Calculations on bcc W with DFT-PBEsol yield a C$_{44}$ of 149.6 GPa, a Poisson's ratio from the Hill-averaged bulk and shear moduli of 0.291, an isotropic aggregate V$_P$ of 5.230 km/s, a shear sound speed (polycrystalline) of 2.841 km/s and a Debye temperature derived from elastic moduli of 376.8 K. In experiments on W (Im-3m), the C44 is 151 GPa (bcc, single crystal, 298 K), the Poisson's ratio is 0.28 (wire), the longitudinal speed of sound is 5.18 km/s (ultrasonic), the transverse speed of sound is 2.9 km/s and the Debye temperature is 400 K (low-temperature value). Calculations on CaLa2MnO6 in R-3 with DFT-PBEsol yield a C$_{44}$ of 40.38 GPa, a highest spin magnetic moment among all atomic sites of 2.504 μ_B, a Poisson's ratio from the Hill-averaged bulk and shear moduli of 0.339, an isotropic aggregate V$_P$ of 5.726 km/s, a shear sound speed (polycrystalline) of 2.825 km/s and a Debye temperature derived from elastic moduli of 404.2 K. Calculations on tetragonal mercury zinc selenide Hg$_2$Zn$_5$Se$_7$ in I-4m2 with Stillinger-Weber (force field) yield a C$_{44}$ of 26.32 GPa, a Poisson's ratio from the Hill-averaged bulk and shear moduli of 0.322, an isotropic aggregate V$_P$ of 3.851 km/s, a shear sound speed (polycrystalline) of 1.973 km/s and a Debye temperature derived from elastic moduli of 227.4 K. Calculations on tetragonal Nb-Re compound Nb$_4$Re in I4/m with PET-OMat-S (machine-learned potential) yield a C$_{44}$ of 41.21 GPa, a Poisson's ratio from the Hill-averaged bulk and shear moduli of 0.382, an isotropic aggregate V$_P$ of 5.060 km/s, a shear sound speed (polycrystalline) of 2.209 km/s and a Debye temperature derived from elastic moduli of 285.9 K. With SevenNet-l3i5 (machine-learned potential), we obtain for tetragonal La-Y-Li-Au compound La$_2$Y$_4$Li$_5$Au in I4/mmm a C$_{44}$ of 13.57 GPa, a Poisson's ratio from the Hill-averaged bulk and shear moduli of 0.349, an isotropic aggregate V$_P$ of 3.284 km/s, a shear sound speed (polycrystalline) of 1.583 km/s and a Debye temperature derived from elastic moduli of 178.1 K. With DFT-PBEsol, we obtain for cubic calcium lanthanum oxide CaLa$_2$O$_4$ in Fd-3m a C$_{44}$ of 40.24 GPa, a Poisson's ratio from the Hill-averaged bulk and shear moduli of 0.333, an isotropic aggregate V$_P$ of 5.393 km/s, a shear sound speed (polycrystalline) of 2.696 km/s and a Debye temperature derived from elastic moduli of 342.2 K. Calculations on rhombohedral RbBrF$_2$ in R-3m with DFT-r2SCAN yield a C$_{44}$ of -1.42 GPa. Calculations on rhombohedral strontium chloride SrCl$_2$ in R-3m with DFT (LDA) (remark: doubtful: it relaxed to a cell whose proportions differ from the given one's by over 8%) yield a C$_{44}$ of 11.12 GPa and a Poisson's ratio from the Hill-averaged bulk and shear moduli of 0.346. Measurements on SrCl2 (Fm-3m) find a Poisson's ratio of 0.292.